First-principles data

formula  space group  case  method  remark  principal ¹¹B hyperfine coupling constant of smallest magnitude [MHz]  intermediate-magnitude principal value of the ¹¹B hyperfine tensor [MHz]  principal ¹¹B hyperfine coupling constant with the largest absolute value [MHz]  core polarisation term of the ¹¹B isotropic HFCC [MHz]
boron nitride  F-43m  Si–vacancy complex (Si_B–V_B), charge 0, spin 1, about Cs symmetry, nucleus: B with 4 N at 1.52 to 1.59 Å, 3.06 Å from the atom with the most spin, mean of 2 alike  HSE06 hybrid DFT  in a test radical the isotropic part was over 25% off the all-electron value  -3.48  -6.85  -7.71  0.47